Simulation summary

r2SCAN + T-matrix gives a substitutional molybdenum impurity at the silicon site in 4H-silicon carbide in P63mc, hexagonal (4H phase, silicon k position, net charge +2 on the defect) (remark: not checked against measurements; the defect's scattering is probably a little low; a charged defect's resonance can depend on the cell's size) a lowest phonon scattering resonance frequency (sharp or broad) from phase-shift analysis of 4.9 THz.